Calculated properties

We ran r²SCAN+rVV10 on Pb2HgO2I2 [C2/m] and found that its volume is 25.6 Å³ per atom. When Ta5Co [Cmmm] is calculated with MACE-MPA-0 (machine-learned potential), the volume is 16.9 Å³ per atom.